Calculated properties

At the r2SCAN level, MgSnSiO₅ in C2/c, #15 shows a formation energy of -2.53 eV/atom.
According to r2SCAN, LaScGa in P4/nmm, #129 has a formation energy of -0.54 eV/atom.
At the r2SCAN level, LuRuGe in Pnma, #62 shows a formation energy of -0.76 eV/atom.
According to r2SCAN+rVV10, C₉H₁₃N₃O₃ in P-1, #2 has a formation energy of -0.23 eV/atom.